{"compound": "orthorhombic SnMgSSe", "space_group": "Pmm2, no. 25", "method": "r²SCAN", "density [g/cm³]": 4.423, "mean distance to the closest neighbouring atom [Å]": 2.657, "unit-cell edge length a [Å]": 4.086, "unit-cell parameter b [Å]": 5.556, "lattice parameter c [Å]": 4.201, "average nearest-neighbor distance at the 4-coordinate Sn site [Å]": 2.848}